A Zn atom (bonded to 4 O; 3.59 Å from the defect) at an O vacancy (charge 0; the missing O was bonded to 3 In and 1 Zn; nearest metals In at 1.7 Å, Zn at 2.0 Å, In at 2.5 Å, In at 2.9 Å and In at 2.9 Å) in amorphous InGaZnO4 of low density (5.53 g/cm³) was studied in HSE06 on r2SCAN geometries (remark: such values missed their lab check; a learned potential made the glass; the sign means little, as η is near 1), where its C_Q(⁶⁷Zn) equals -21.3 MHz.